PET-OMat-S (machine-learned potential) run on CaNi4SiP2 (P4/mmm) finished: shear modulus (Hill average) = 64.44 GPa, Young's modulus (Hill average) = 165.9 GPa, elastic constant C11 = 235.8 GPa, elastic constant C12 = 67.39 GPa, elastic constant C13 = 90.01 GPa, elastic constant C33 = 205.0 GPa
GGA-PBEsol run on zinc carbodiimide (R-3m, rhombohedral) finished: shear modulus (Hill average) = 32.86 GPa, Young's modulus (Hill average) = 90.55 GPa, elastic constant C11 = 157.3 GPa, elastic constant C12 = 70.97 GPa, elastic constant C13 = 86.56 GPa, elastic constant C33 = 412.6 GPa
LDA run on zincblende cadmium monosulfide (F-43m, cubic) finished: shear modulus (Hill average) = 18.25 GPa, Young's modulus (Hill average) = 50.03 GPa, elastic constant C11 = 77.85 GPa, elastic constant C12 = 57.52 GPa, elastic constant C44 = 27.01 GPa [measured: CdS (P63mc): shear modulus 15 GPa, Young's modulus 45 GPa]
SevenNet-l3i5 (machine-learned potential) run on PbRhF6 (R-3, rhombohedral) finished: shear modulus (Hill average) = 11.47 GPa, Young's modulus (Hill average) = 28.44 GPa, elastic constant C11 = 28.42 GPa, elastic constant C12 = 4.52 GPa, elastic constant C13 = 17.30 GPa, elastic constant C33 = 45.42 GPa
r2SCAN+D3(BJ) run on SnSiGe2S4Se4 (C2/m) finished: shear modulus (Hill average) = 23.76 GPa, Young's modulus (Hill average) = 59.17 GPa, highest zone-centre vibration of the computed cell = 463.7 cm⁻¹, energy of mixing from SnGeS2Se2 and SiGeS2Se2 in the P-3m1 structure = 8.312 meV/atom, Poisson's ratio (Hill average) = 0.245
PET-MAD-S 1.6 (machine-learned potential) run on KNaCaSn (F-43m, cubic) finished: shear modulus (Hill average) = 14.41 GPa, Young's modulus (Hill average) = 35.76 GPa, elastic constant C11 = 39.11 GPa, elastic constant C12 = 14.99 GPa, elastic constant C44 = 16.22 GPa, Poisson's ratio (Hill average) = 0.241
PET-OMAD-S+D3(BJ) (machine-learned potential) run on Pb2ZnI6 (P-31m, trigonal) finished: shear modulus (Hill average) = 7.32 GPa, Young's modulus (Hill average) = 19.46 GPa, elastic constant C11 = 33.81 GPa, elastic constant C12 = 14.01 GPa, elastic constant C13 = 12.06 GPa, elastic constant C33 = 28.15 GPa
r²SCAN run on LuAlO3 (P21/m) finished: shear modulus (Hill average) = 72.03 GPa, Young's modulus (Hill average) = 187.6 GPa, Poisson's ratio (Hill average) = 0.302, longitudinal speed of sound in a polycrystal = 6.296 km/s, transverse speed of sound in a polycrystal = 3.353 km/s
MACE-MPA-0 (machine-learned potential) run on Y6Pd2LiZn3 (I4mm) finished: shear modulus (Hill average) = 30.56 GPa, Young's modulus (Hill average) = 77.98 GPa, elastic constant C11 = 107.7 GPa, elastic constant C12 = 31.30 GPa, elastic constant C13 = 40.02 GPa, elastic constant C33 = 84.73 GPa
PET-MAD-S 1.6 (machine-learned potential) run on BaHgBiH (P4/nmm) finished: shear modulus (Hill average) = 16.31 GPa, Young's modulus (Hill average) = 41.90 GPa, elastic constant C11 = 58.18 GPa, elastic constant C12 = 21.87 GPa, elastic constant C13 = 23.54 GPa, elastic constant C33 = 41.14 GPa
PET-MAD-S 1.6 (machine-learned potential) run on TiIrZnAl (F-43m, cubic) finished: shear modulus (Hill average) = 50.48 GPa, Young's modulus (Hill average) = 137.2 GPa, elastic constant C11 = 188.2 GPa, elastic constant C12 = 148.7 GPa, elastic constant C44 = 92.77 GPa, Poisson's ratio (Hill average) = 0.359
SevenNet-l3i5 (machine-learned potential) run on SrMg2Si2 (I4/mmm, tetragonal) finished: shear modulus (Hill average) = 21.48 GPa, Young's modulus (Hill average) = 56.23 GPa, elastic constant C11 = 72.45 GPa, elastic constant C12 = 27.84 GPa, elastic constant C13 = 39.63 GPa, elastic constant C33 = 88.12 GPa
PET-OMAD-S (machine-learned potential) run on InGa2P2Sb (Imm2, orthorhombic) finished: shear modulus (Hill average) = 29.00 GPa, Young's modulus (Hill average) = 75.40 GPa, Poisson's ratio (Hill average) = 0.300, Vickers hardness (empirical estimate) = 4.379 GPa, longitudinal speed of sound in a polycrystal = 4.516 km/s, transverse speed of sound in a polycrystal = 2.414 km/s
GGA-PBEsol run on AgGa3As2Se2 (P-4m2, tetragonal) finished: shear modulus (Hill average) = 26.98 GPa, Young's modulus (Hill average) = 70.92 GPa, elastic constant C11 = 107.4 GPa, elastic constant C12 = 30.54 GPa, elastic constant C13 = 50.81 GPa, elastic constant C33 = 93.51 GPa
SevenNet-l3i5 (machine-learned potential) run on Ta2WNi (P4/mmm, tetragonal) finished: shear modulus (Hill average) = 51.77 GPa, Young's modulus (Hill average) = 144.2 GPa, elastic constant C11 = 276.1 GPa, elastic constant C12 = 217.0 GPa, elastic constant C13 = 195.9 GPa, elastic constant C33 = 259.5 GPa
PET-OMat-S (machine-learned potential) run on Ti4WIr3 (I4/mmm, tetragonal) finished: shear modulus (Hill average) = 87.70 GPa, Young's modulus (Hill average) = 231.3 GPa, elastic constant C11 = 340.8 GPa, elastic constant C12 = 140.2 GPa, elastic constant C13 = 152.9 GPa, elastic constant C33 = 343.7 GPa
PET-OMat-S (machine-learned potential) run on Sc2AgAl (P4/mmm) finished: shear modulus (Hill average) = 35.84 GPa, Young's modulus (Hill average) = 93.10 GPa, elastic constant C11 = 102.6 GPa, elastic constant C12 = 51.55 GPa, elastic constant C13 = 72.79 GPa, elastic constant C33 = 100.9 GPa
PET-OMAD-S (machine-learned potential) run on SrMgS2 (P4/mmm, tetragonal) finished: shear modulus (Hill average) = 37.96 GPa, Young's modulus (Hill average) = 94.09 GPa, elastic constant C11 = 107.5 GPa, elastic constant C12 = 49.18 GPa, elastic constant C13 = 23.10 GPa, elastic constant C33 = 135.5 GPa
PET-OMat-S (machine-learned potential) run on BaTa2P2 (I4/mmm, tetragonal) finished: shear modulus (Hill average) = 27.96 GPa, Young's modulus (Hill average) = 75.07 GPa, elastic constant C11 = 116.9 GPa, elastic constant C12 = 107.1 GPa, elastic constant C13 = 51.97 GPa, elastic constant C33 = 91.54 GPa
GGA-PBEsol run on dimagnesium titanate (C2/m, monoclinic) finished: shear modulus (Hill average) = 51.69 GPa, Young's modulus (Hill average) = 138.3 GPa, Poisson's ratio (Hill average) = 0.338, longitudinal speed of sound in a polycrystal = 8.005 km/s, transverse speed of sound in a polycrystal = 3.965 km/s [measured: Mg2TiO4 (spinel, Fd-3m): longitudinal speed of sound 8.48 km/s (polycrystal), transverse speed of sound 4.67 km/s (polycrystal)]
HISS run on MnSi2 (P6422) (remark: doubtful) finished: shear modulus (Hill average) = 74.32 GPa, Young's modulus (Hill average) = 168.3 GPa, elastic constant C11 = 155.0 GPa, elastic constant C12 = 21.39 GPa, elastic constant C13 = 30.42 GPa, elastic constant C33 = 224.4 GPa
SevenNet-l3i5 (machine-learned potential) run on ordered Nb0.5Ta0.5Mo2 (Cmmm, orthorhombic) finished: shear modulus (Hill average) = 44.59 GPa, Young's modulus (Hill average) = 125.5 GPa, Poisson's ratio (Hill average) = 0.408, longitudinal speed of sound in a polycrystal = 5.112 km/s, transverse speed of sound in a polycrystal = 2.017 km/s, elastic Debye temperature = 266.7 K
PET-OMat-S (machine-learned potential) run on TiTa2W3 (P-3m1) finished: shear modulus (Hill average) = 57.39 GPa, Young's modulus (Hill average) = 158.3 GPa, elastic constant C11 = 293.4 GPa, elastic constant C12 = 182.9 GPa, elastic constant C13 = 180.0 GPa, elastic constant C33 = 296.0 GPa
GGA-PBEsol run on KC2O2 (C2/m, monoclinic) finished: shear modulus (Hill average) = 5.35 GPa, Young's modulus (Hill average) = 14.44 GPa, Poisson's ratio (Hill average) = 0.350, longitudinal speed of sound in a polycrystal = 3.441 km/s, transverse speed of sound in a polycrystal = 1.653 km/s
GGA-PBEsol run on Cu2CdSiO4 (C2/m) finished: shear modulus (Hill average) = 49.76 GPa, Young's modulus (Hill average) = 134.2 GPa, Poisson's ratio (Hill average) = 0.348, longitudinal speed of sound in a polycrystal = 5.991 km/s, transverse speed of sound in a polycrystal = 2.892 km/s
GGA-PBEsol run on K3PSe3S (Cm) finished: shear modulus (Hill average) = 4.73 GPa, Young's modulus (Hill average) = 12.87 GPa, Poisson's ratio (Hill average) = 0.361, longitudinal speed of sound in a polycrystal = 2.745 km/s, transverse speed of sound in a polycrystal = 1.279 km/s
MACE-MPA-0 (machine-learned potential) run on TaAg2Al3 (P4mm, tetragonal) (remark: doubtful: the cell is unstable against strain in DFT) finished: shear modulus (Hill average) = 26.85 GPa, Young's modulus (Hill average) = 74.52 GPa, elastic constant C11 = 183.3 GPa, elastic constant C12 = 73.38 GPa, elastic constant C13 = 85.05 GPa, elastic constant C33 = 144.1 GPa
MACE-MPA-0 (machine-learned potential) run on Sc2ZrAg3 (P4/mmm, tetragonal) finished: shear modulus (Hill average) = 26.19 GPa, Young's modulus (Hill average) = 70.55 GPa, elastic constant C11 = 91.90 GPa, elastic constant C12 = 66.31 GPa, elastic constant C13 = 70.43 GPa, elastic constant C33 = 94.85 GPa
PET-OMat-S (machine-learned potential) run on Ga2AlAsSb2 (P3m1, trigonal) finished: shear modulus (Hill average) = 29.72 GPa, Young's modulus (Hill average) = 74.19 GPa, elastic constant C11 = 92.80 GPa, elastic constant C12 = 29.66 GPa, elastic constant C13 = 23.29 GPa, elastic constant C33 = 104.3 GPa
MACE-MPA-0+D3(BJ) (machine-learned potential) run on BeZnCd2SeTe3 (Amm2, orthorhombic) finished: shear modulus (Hill average) = 17.61 GPa, Young's modulus (Hill average) = 47.49 GPa, highest zone-centre vibration of the computed cell = 475.6 cm⁻¹, energy of mixing from Be2Cd2SeTe3 and Zn2Cd2SeTe3 in the Amm2 structure = -7.390 meV/atom, Poisson's ratio (Hill average) = 0.348, longitudinal speed of sound in a polycrystal = 3.679 km/s
SevenNet-0 (machine-learned potential) run on Mg5CdIr4Ag2 (I4/mmm, tetragonal) finished: shear modulus (Hill average) = 16.87 GPa, Young's modulus (Hill average) = 48.10 GPa, highest zone-centre vibration of the computed cell = 300.0 cm⁻¹, energy of mixing from Mg3Ir2Ag and Cd3Ir2Ag in the P4/mmm structure = -12.62 meV/atom, Poisson's ratio (Hill average) = 0.426, longitudinal speed of sound in a polycrystal = 3.585 km/s
MACE-MPA-0 (machine-learned potential) run on ScSbO4 (Cmmm, orthorhombic) finished: shear modulus (Hill average) = 84.13 GPa, Young's modulus (Hill average) = 215.0 GPa, Poisson's ratio (Hill average) = 0.278, longitudinal speed of sound in a polycrystal = 7.252 km/s, transverse speed of sound in a polycrystal = 4.025 km/s, elastic Debye temperature = 578.3 K